Calculated properties

The reaction O-H* + Ru(tmm)(CO)3 → O-Ru(CO)3(tmm·H)* (Ru(tmm)(CO)3 = tricarbonyl(trimethylenemethane)ruthenium) at a full inhibitor layer of ethanol (bound by EtOH + OH* → C2H5O* + H2O; 4.1 per nm²), less one molecule per cell, on amorphous TiO2 with 4.1 OH/nm² (1.46 nm² cell) was studied in rev-vdW-DF2//r²SCAN+rVV10 (remark: not checked against measurements; one patch of a glass that a learned potential made), where its apparent activation energy relative to the separated reactants equals 0.96 eV, its activation energy from the adsorbed state equals 1.48 eV, its ΔE_TS = E_TS(with inhibitor) − E_TS(without inhibitor), best site on each surface equals 0.61 eV and its reaction energy with the products still adsorbed, referenced to the separated reactants equals -0.21 eV. delta-Ni2Si was studied in r2SCAN (remark: not checked against measurements), where its open-sheet share of the Fermi surface area equals 99 % and its relative Fermi surface area of closed hole-like pockets equals 1 %. the transition state of the gas-phase reaction MoF6 + cyclo[NHSiH2NHSiH2] → Mo(NHSiH2NHSiH2F)F5 (singlet path; second reactant: a molecular model of a silazane ring of two Si; surface modeled: silicon nitride) was studied in ωB97X-D3(BJ), where its bond-forming Si···F distance equals 2.00 angstrom and its Mayer bond order of the incipient Si···F bond equals 0.39. Within ωB97M-V//ωB97X-D3(BJ), gaseous CoCl2⁺ (quintet, cation of: cobalt dichloride) (remark: the triplet is spin-contaminated, so the true gap may differ much) is found to have a ΔE_elec(triplet − quintet) of 0.52 eV.